## PbSn2Ca3Te6 [C2/m, monoclinic]
r2SCAN results
min. optical phonon freq. at Γ (imag. as negative): -35.19 cm^-1

## Ga2Tl2S3Se [R3m, rhombohedral]
r2SCAN results
effective mass of electrons: 0.11 m0